First-principles data

formula  symmetry  theory  calculated energy gap [eV]
EuIrGa  Pnma  DFT (r2SCAN)  0.00
RbBaCl3  R-3  hybrid DFT (HSE06)  6.49